DFT results

r2SCAN+U predicts that GaMoO4 (space group I41md) has an in-plane (ab) electron effective mass of 3.2 m_0 and a c-axis electron effective mass of 4.8 m_0. r2SCAN+rVV10 predicts that C15H10BF2N3O2 (space group P-1, No. 2) has a me* at 19° from [110] of 2.1 m_0, a me* at 17° from [1−11] of 6.2 m_0 and a me* at 10° from [10−1] of 16 m_0. r2SCAN+rVV10 gives TbAg(C2O4)(SO4)·H2O (space group C2/m, No. 12) an electron effective mass along [010] of 6.6 m_0 and a c-axis electron effective mass of 6.9 m_0. r2SCAN+rVV10 predicts that C8H10ClNO3 (space group P-1, No. 2) has a me* at 22° from [101] of 4.5 m_0, a me* at 9° from [11−1] of 6.6 m_0 and a me* at 15° from [1−1−1] of 12 m_0. r²SCAN predicts that BaBi7Ti6O24 (space group P1, No. 1) has an electron eff. mass (12° off the (100) normal) of 1.5 m_0 and a me* at 12° from b of 2.9 m_0. r2SCAN+U gives Sr6ScCr(BO3)6 (space group R-3) an in-plane (ab) electron effective mass of 7.2 m_0 and a c-axis electron effective mass of 10 m_0. r²SCAN predicts that SrAlH5 (space group Pbcm, No. 57) has an electron effective mass along [010] of 0.32 m_0, an electron effective mass along the a axis of 1.0 m_0 and a c-axis electron effective mass of 1.5 m_0. r2SCAN+rVV10 gives GaCrSe3 (space group Cmc21, No. 36) an electron effective mass along the a axis of 4.4 m_0, a c-axis electron effective mass of 7.5 m_0 and an electron effective mass along [010] of 9.0 m_0.